{"compound": "B-Nb₂O₅", "space_group": "C2/c, monoclinic", "system": "tungsten interstitial defect (Wᵢ), under the most favourable growth conditions for the dopant, Δμ_W = -0.05 eV relative to the elemental phase", "method": "r2SCAN with HSE06 band edges", "remark": "a lower state may be missing; not checked against measurements", "formation energy with Fermi level at valence band top (charge +3) [eV]": -8.56, "formation energy with Fermi level at valence band top (charge +2) [eV]": -5.63, "formation energy with Fermi level at valence band top (charge +1) [eV]": -2.23, "formation energy with Fermi level at valence band top (charge 0) [eV]": 1.13}
{"compound": "C-type Dy₂O₃", "system": "selenium-for-oxygen substitution (Se(O)), growth conditions chosen to minimise the dopant's formation energy, chemical potentials of 0 eV (Se) and -2.11 eV (O) referenced to the elements", "method": "r2SCAN with HSE06 band edges + a polaron self-interaction correction", "remark": "the guest's 4f shell is frozen; not checked against measurements", "formation energy with Fermi level at valence band top (charge +1) [eV]": 0.80}
{"compound": "MgAl₂O₄ spinel", "system": "potassium interstitial defect (Kᵢ), under the most favourable growth conditions for the dopant, Δμ_K = -0.03 eV relative to the elemental phase", "method": "r2SCAN with HSE06 band edges", "remark": "a lower state may be missing; not checked against measurements", "formation energy with Fermi level at valence band top (charge +1) [eV]": 2.09, "formation energy with Fermi level in mid gap [eV]": 5.68}
{"compound": "Mg3CdTe4", "space_group": "P-43m", "system": "interstitial Cr, an ordered alloy, in the growth that favours it most, with chemical potentials relative to the elements of 0 eV for Cr", "method": "r2SCAN+rVV10 with HSE06 band edges", "remark": "a lower state may be missing; an unsure finite-size correction; not checked against measurements", "formation energy with Fermi level at valence band top (charge +3) [eV]": -0.26}
{"compound": "InAl3As4", "space_group": "P-43m", "system": "Hf on In's site, an ordered alloy, in the growth that favours it most, with chemical potentials relative to the elements of -1.52 eV for Hf and 0 eV for In", "method": "r2SCAN with HSE06 band edges + a polaron self-interaction correction", "remark": "not checked against measurements", "formation energy with Fermi level at valence band top (charge 0) [eV]": 2.43}
{"compound": "rhombohedral Bi₂Se₃", "space_group": "R-3m, rhombohedral", "system": "scandium-for-bismuth substitution (Sc(Bi)), growth conditions chosen to minimise the dopant's formation energy, chemical potentials of -3.85 eV (Sc) and 0 eV (Bi) referenced to the elements", "method": "r2SCAN+rVV10 with HSE06 band edges", "remark": "not checked against measurements", "formation energy with Fermi level at valence band top (charge +2) [eV]": 0.78, "formation energy with Fermi level at valence band top (charge 0) [eV]": 0.24, "formation energy with Fermi level in mid gap [eV]": 0.24}
{"compound": "Mg1 Se4 Zn3", "space_group": "P-43m, cubic", "system": "zirconium-for-magnesium substitution (Zr(Mg)), atomically ordered alloy, growth limit most favourable to defect formation, zirconium and magnesium chemical potentials of -1.49 and -1.28 eV, respectively, measured from the elements", "method": "r2SCAN with HSE06 band edges", "remark": "not checked against measurements", "formation energy with Fermi level at valence band top (charge +2) [eV]": -1.54, "formation energy with Fermi level at valence band top (charge +1) [eV]": 0.03, "formation energy with Fermi level at valence band top (charge 0) [eV]": 2.39, "formation energy with Fermi level at valence band top (charge -1) [eV]": 5.59, "formation energy with Fermi level in mid gap [eV]": 1.09}
{"compound": "ferroelectric LiNbO₃", "space_group": "R3c, rhombohedral", "system": "barium-for-niobium substitution (Ba(Nb)), growth conditions chosen to minimise the dopant's formation energy, chemical potentials of -6.04 eV (Ba) and -7.72 eV (Nb) referenced to the elements", "method": "r2SCAN with HSE06 band edges", "remark": "not converged with the cell's size; not checked against measurements", "formation energy with Fermi level at valence band top (charge -3) [eV]": 12.52, "formation energy with Fermi level in mid gap [eV]": 4.98}
{"compound": "Al8 As7 Sb1", "space_group": "F-43m, cubic", "system": "ruthenium-for-aluminum substitution (Ru(Al)), ordered alloy, 16e site, 3As+1Sb neighbours, mean bond 2.49 Å, Ru at -1.22 eV and Al at -0.54 eV relative to their elemental phases, under the growth that favours the defect most", "method": "r2SCAN with HSE06 band edges", "remark": "the defect may not keep this charge in a larger cell; not checked against measurements", "formation energy with Fermi level at valence band top (charge +2) [eV]": 2.89}
{"compound": "Al1 Ga1 Sb2", "space_group": "P-4m2, tetragonal", "system": "rhodium-for-aluminum substitution (Rh(Al)), ordered alloy, chemical potentials referenced to the elemental phases", "method": "HSE06", "remark": "a hybrid suits this metal reservoir poorly; not checked against measurements", "formation energy with Fermi level at valence band top (charge -1) [eV]": 2.06, "formation energy with Fermi level at valence band top (charge -2) [eV]": 3.03}
{"compound": "Al3 In1 P4", "space_group": "P-43m, cubic", "system": "barium-for-aluminum substitution (Ba(Al)), atomically ordered alloy, growth limit most favourable to defect formation, barium and aluminum chemical potentials of -2.41 and -1.19 eV, respectively, measured from the elements", "method": "r2SCAN with HSE06 band edges + a polaron self-interaction correction", "remark": "not converged with the cell's size; not checked against measurements", "formation energy with Fermi level at valence band top (charge 0) [eV]": 3.46}
{"compound": "zinc-blende ZnS", "space_group": "F-43m", "system": "interstitial Li, in the growth that favours it most, with chemical potentials relative to the elements of -1.28 eV for Li", "method": "r2SCAN with HSE06 band edges + a hydrogenic model with r2SCAN's band mass", "remark": "a lower state may be missing; not checked against measurements", "formation energy with Fermi level at valence band top (charge 0) [eV]": 2.14}